DFT results

DFT-r2SCAN gives Sc2GaS [Cmcm] a dNN(Sc–S) of 2.53 angstrom and a minimum Ga–Ga interatomic distance of 2.55 angstrom. r²SCAN+rVV10 predicts that trigonal OsNaKCl6 [P312] has a dNN(Os–Cl) of 2.34 angstrom, a dNN(Na–Cl) of 2.75 angstrom and a dNN(K–Cl) of 3.07 angstrom. r²SCAN+U gives monoclinic NiPbNa2F6 [C2/m] a dNN(Ni–F) of 1.99 angstrom, a dNN(Na–F) of 2.27 angstrom and a dNN(Pb–F) of 2.41 angstrom. DFT-r2SCAN predicts that ScAg2Au [Pmmn] has a dNN(Sc–Au) of 2.83 angstrom and a minimum Ag–Ag interatomic distance of 2.85 angstrom.